[DFT-r2SCAN] tetragonal Lu4SnGeTe2 (space group I-4): calculated E_gap = 0.5 eV
[DFT (LDA)] Ba5Ca (space group Amm2), (010) surface, 8.5 Å film: calculated E_gap = 0.0 eV
[DFT (LDA)] CsSnF3 (space group Pnma) (remark: doubtful: this method may have relaxed the cell to another structure than the given one): calculated E_gap = 3.6 eV
[TM] YPo (space group Fm-3m), (10-10) surface, 7.6 Å film: calculated E_gap = 0.0 eV
[DFT-HSE06] Zn3TlInSe6 (space group R3): calculated E_gap = 1.3 eV
[DFT-r2SCAN] rhombohedral WTi2VC4 (space group R3m), (11-20)-oriented surface, 6.0 Å film: calculated E_gap = 0.0 eV
[DFT-HSE06] tetragonal Y5RhPd4 (space group P4/mmm), (1 0 1)-oriented surface, 6.8 Å film: calculated E_gap = 0.0 eV
[DFT-HSE06] trigonal Pt2AuAg3 (space group P-3m1), (0001)-oriented surface, 7.1 Å film: calculated E_gap = 0.0 eV